crystal & case & method & remark & ETS − EIS, with the reactants adsorbed separately as the initial state [eV] \\
\hline
reaction Ir(cod)(Cp)* + H* → Ir(cod)* + CpH* on Ir(211) & cod: 1,5-cyclooctadiene & optB88-vdW//rev-vdW-DF2 & the same calculation in rev-vdW-DF2 missed its lab check; an adsorbate's ring lies on the surface, and has nearly left its metal; the saddle is only one stage's, and another may be higher; the barrier may be far too high, as the path may not begin at the reactant's lowest pose; DFT didn't follow the whole path & 2.72 \\
the reaction SiH4* + Cl* → SiH3* + HCl* on Rh(211) precovered with 5.6 Cl per nm² & 1.07 nm² cell & rev-vdW-DF2 & this method missed its lab check on clean surfaces' barriers; an adsorbed state may be short-lived; only a state on top of the layer, and a chemisorbed one may have been missed; it may split as it lands; only an estimate, as no saddle converged & 0.32 \\
reaction ZrCp2* + H* → Zr(Cp)* + CpH* on Al-terminated D023-ZrAl3(110) & - & r2SCAN+rVV10//rev-vdW-DF2 & the same calculation in rev-vdW-DF2 missed its lab check; the path may rise further; only an estimate, as no saddle converged & 1.30 \\